Compound  Space group  observed  Functional  Bulk modulus K [GPa]
La2Ir4Sb3As  P-4m2  -  r²SCAN  146
Y2NiP  Amm2, no. 38  -  r²SCAN  94
α-GeTe  -  bulk modulus = 49.9 GPa  r2SCAN0  32
Ba2Mg4InSn3  P-4m2, no. 115  -  r²SCAN  40
MgCu2  Fd-3m, no. 227  bulk modulus = 88 GPa (single crystal, 300 K, adiabatic, from single-crystal elastic constants)  vdW-DF2  74
NbNiB3  Cmcm  -  r²SCAN  281
CrMnCo2  P4/mmm  -  r²SCAN  141
LaAuSb2  P4/nmm  -  SCAN  71